At the DFT (r2SCAN) level, Ag2Zn [P-62m] shows a L* of 91, an a* of -2, a CIELAB b* of 0.00 and a CIELAB chroma of 2.